Formula; Space group; System; Theory; Density of states within about 0.4 eV of the Fermi level [states/eV per atom]
CuRu₂Sc₃; P4/mmm; Ni replacing Ru (Ni_Ru), dopant: Ni, 25%; optB88-vdW; 0.587
CuIn₂S₂Se₂; C2; As replacing Se (As_Se), substituted fraction x = 1/10; HSE; 0.331
B₄Mo₂Ti₃W; Amm2; neutral H interstitial (Hᵢ), supercell size: 30 atoms; HSE; 0.224
AuCu₄In; F-43m; Cd replacing In (Cd_In), substituted fraction x = 1/4; vdW-DF3-opt1; 0.328
BaAgZn2Pb; Imm2; -; AM05; 0.471
La2ZnIn; P4/mmm; -; vdW-DF3-opt1; 0.911
CoO₂Pd delafossite; -; Ca replacing Pd (Ca_Pd), substituted fraction x = 1/7; r2SCAN+SOC; 0.188
Mo₃N₄Nb; P3m1; C replacing N (C_N) (site 4 of 8), dopant: C, 12.5%; r2SCAN+D3(BJ)-ATM+SOC; 0.400
Ba₅Ga₅Si; P-6m2; neutral vacant Ga site (Va_Ga) (4-fold site), supercell size: 33 atoms; r2SCAN+SOC; 0.355
AuGeLa; P-6m2; Zn replacing Ge (Zn_Ge), substituted fraction x = 1/12; HISS; 0.431
Cu₉LaSr₂; C2/m; neutral antisite La on the Sr sublattice (La_Sr), supercell size: 36 atoms; r²SCAN; 0.518
P₄Zr₇; P-1; S replacing P (S_P) (site 4 of 4), substituted fraction x = 1/16; r2SCAN+D3(BJ); 0.596